Calculated properties

| Compound | Symmetry | Theory | Result |
|---|---|---|---|
| Mo4TiHf12Sc7N24 | C2, #5 | r2SCAN meta-GGA | enthalpy of formation -1.8 eV/atom |
| anti-Th3P4-type Gd4Sb3 | - | r2SCAN+rVV10 | volume 28 Å³/atom |
| Mg3Fe8TiS8O32F8 | P1, #1 | r2SCAN+U | modulus of rigidity 35 GPa; Young modulus 91 GPa |
| alpha-lithium ditellurite | - | r2SCAN meta-GGA | net magnetization 0.0 μ_B/atom |